crystal & space group & case & functional & remark & result & expt. \\
\hline
NbSSe & R3m, No. 160 & freestanding sheet, 3L & PBE+D3(BJ) & - & density of states within about 0.2 eV of the Fermi energy 0.888 states/eV per atom & - \\
LiAg2Cd & Fm-3m & - & PBEsol & - & density of states within about 0.2 eV of the Fermi energy 0.300 states/eV per atom; mean Fermi speed 11.84 10⁵ m/s & - \\
Ni$_2$GeSi (010) & P2$_1$/m, No. 11 & d$_{slab}$ = 3.4 Å & PW91 & - & density of states within about 0.2 eV of the Fermi energy 0.642 states/eV per atom & - \\
orthorhombic PtSi (100) & Pnma, No. 62 & d$_{slab}$ = 11.2 Å & optB86b-vdW & - & density of states within about 0.2 eV of the Fermi energy 0.284 states/eV per atom & - \\
TiS$_2$ & P$\bar{3}$m1, No. 164 & - & SCAN & doubtful & density of states within about 0.2 eV of the Fermi energy 0.098 states/eV per atom & - \\
WSiC$_2$ & R3m, No. 160 & - & PBEsol & - & density of states within about 0.2 eV of the Fermi energy 0.395 states/eV per atom; mean Fermi speed 3.445 10⁵ m/s; modulus of rigidity (Hill average) 114.8 GPa; E$_{VRH}$ 295.9 GPa; elastic stiffness coefficient c$_{11}$ 429.6 GPa; elastic stiffness coefficient c$_{12}$ 139.5 GPa & - \\
Ba$_2$N (10$\bar{1}$1) & R$\bar{3}$m, No. 166 & d$_{slab}$ = 16.8 Å & PW91 & - & density of states within about 0.2 eV of the Fermi energy 0.589 states/eV per atom & - \\
RuCuAl4 & I422 & (100) surface, 6.0 Å film & PBE & - & density of states within about 0.2 eV of the Fermi energy 0.671 states/eV per atom & - \\
VFe & Pm-3m & - & PBE & - & density of states within about 0.2 eV of the Fermi energy 1.255 states/eV per atom; mean Fermi speed 2.939 10⁵ m/s; spin polarization near E$_F$ 59.81 %; maximum spin magnetic moment on a single atom 1.125 Bohr magnetons & ordered moment 1.14 μB (CsCl type, ordered, for Fe, approximate, derived from sublattice moments of 80% ordered sample) \\
YB$_{12}$ (001) & Fm$\bar{3}$m, No. 225 & d$_{slab}$ = 3.7 Å & PBEsol & - & density of states within about 0.2 eV of the Fermi energy 0.371 states/eV per atom & - \\
alpha-LaC$_2$ & - & - & optB88-vdW & - & density of states within about 0.2 eV of the Fermi energy 0.332 states/eV per atom; mean Fermi speed 7.443 10⁵ m/s & - \\
Sr$_2$LaTaAs$_4$ (100) & C2/m, No. 12 & d$_{slab}$ = 21.4 Å & r²SCAN & doubtful & density of states within about 0.2 eV of the Fermi energy 0.198 states/eV per atom & - \\
CoFe (010) & P2$_1$/m, No. 11 & d$_{slab}$ = 9.9 Å & AM05 & - & density of states within about 0.2 eV of the Fermi energy 0.996 states/eV per atom; spin polarization near E$_F$ -68.46 %; maximum spin magnetic moment on a single atom 2.776 Bohr magnetons & - \\
CoAg (11$\bar{2}$0) & P$\bar{6}$m2, No. 187 & d$_{slab}$ = 5.4 Å & RPBE & - & density of states within about 0.2 eV of the Fermi energy 1.179 states/eV per atom; spin polarization near E$_F$ -73.57 %; maximum spin magnetic moment on a single atom 1.850 Bohr magnetons & - \\
Ag & - & (001)-oriented slab, thickness ≈ 10 Å, Fe substituted for the outermost Ag & r²SCAN & - & density of states within about 0.2 eV of the Fermi energy 0.831 states/eV per atom; spin polarization near E$_F$ -67.12 %; maximum spin magnetic moment on a single atom 3.306 Bohr magnetons & - \\
TiIrO$_4$ & Cmmm, No. 65 & - & PBEsol+U & - & density of states within about 0.2 eV of the Fermi energy 0.377 states/eV per atom & - \\